Simulation summary

Compound & Method & Remark & Formation energy relative to CH$_4$(g), H$_2$O(g) and H$_2$(g) [eV] \\
\hline
CH$_2$OH adsorbed on the Si-terminated Mo$_3$Si(110) surface & r2SCAN+rVV10//rev-vdW-DF2 & the same calculation in rev-vdW-DF2 missed its lab check & 0.92 \\